crystal  symmetry  functional  energy relative to the composition-weighted average of SnGe and SnSi in their P63/mmc forms [meV per atom]
ordered Sn0.5Si0.375Ge0.125  P3m1, no. 156  PBEsol  2.992